Calculated properties

BaGaO$_3$ in Pm-3m was studied in MACE-MPA-0 (machine-learned potential), where its longitudinal speed of sound in a polycrystal equals 5.483 km/s, its transverse speed of sound in a polycrystal equals 2.786 km/s and its elastic Debye temperature equals 392.6 K.
Au6InO8 in Fm-3m was studied in MACE-MPA-0 (machine-learned potential), where its longitudinal speed of sound in a polycrystal equals 3.614 km/s, its transverse speed of sound in a polycrystal equals 1.075 km/s and its elastic Debye temperature equals 141.9 K.
Y3GaO in Pm-3m was studied in MACE-MPA-0 (machine-learned potential), where its longitudinal speed of sound in a polycrystal equals 4.995 km/s, its transverse speed of sound in a polycrystal equals 2.819 km/s and its elastic Debye temperature equals 338.7 K.
PuSi in Pnma was studied in PBEsol, where its longitudinal speed of sound in a polycrystal equals 3.323 km/s, its transverse speed of sound in a polycrystal equals 1.617 km/s and its elastic Debye temperature equals 196.3 K.
Co$_3$BSn in Pm-3m was studied in MACE-MPA-0 (machine-learned potential), where its longitudinal speed of sound in a polycrystal equals 5.745 km/s, its transverse speed of sound in a polycrystal equals 3.038 km/s and its elastic Debye temperature equals 447.3 K.
Hf5Mn4Ru in P4/mmm was studied in PBEsol, where its longitudinal speed of sound in a polycrystal equals 4.612 km/s, its transverse speed of sound in a polycrystal equals 2.411 km/s and its elastic Debye temperature equals 322.0 K.
Sr$_2$CaCl$_6$ in C2/m was studied in PBEsol, where its longitudinal speed of sound in a polycrystal equals 3.070 km/s, its transverse speed of sound in a polycrystal equals 1.690 km/s and its elastic Debye temperature equals 186.4 K.
Within PET-OMat-S (machine-learned potential), TiReFe$_4$ in F-43m is found to have a longitudinal speed of sound in a polycrystal of 5.227 km/s, a transverse speed of sound in a polycrystal of 2.856 km/s and an elastic Debye temperature of 411.4 K.
Within PET-OMat-S (machine-learned potential), CoCu7 in Fm-3m (remark: not the ground state) is found to have a longitudinal speed of sound in a polycrystal of 4.923 km/s, a transverse speed of sound in a polycrystal of 2.426 km/s and an elastic Debye temperature of 357.5 K.
Within r2SCAN, RaCrS$_2$ in P4/nmm is found to have a longitudinal speed of sound in a polycrystal of 4.072 km/s, a transverse speed of sound in a polycrystal of 2.249 km/s and an elastic Debye temperature of 253.6 K.
Pt$_4$Co$_4$Ge in I4/mmm was studied in PBEsol, where its longitudinal speed of sound in a polycrystal equals 4.781 km/s, its transverse speed of sound in a polycrystal equals 2.453 km/s and its elastic Debye temperature equals 348.0 K.
Within HSE06, Ti$_3$GeO in Pm-3m (cell parameters taken from Ti$_3$PbO) (remark: doubtful) is found to have a longitudinal speed of sound in a polycrystal of 5.106 km/s, a transverse speed of sound in a polycrystal of 3.851 km/s and an elastic Debye temperature of 493.2 K.